Simulation summary

Formula, Space group, Theory, Formation energy [eV/atom]
AgTl2AlF6, Fm-3m, rMS-RPBEl, -2.18